| Formula | Symmetry | Functional | Voigt–Reuss–Hill shear modulus [GPa] | Aggregate Young's modulus Y (VRH) [GPa] | c11 [GPa] | c12 [GPa] | c13 [GPa] | c33 [GPa] |
|---|---|---|---|---|---|---|---|---|
| LaAu₄Ag₂ | I4/mmm | SevenNet-0 (machine-learned potential) | 18.73 | 52.81 | 120.5 | 92.12 | 76.85 | 148.4 |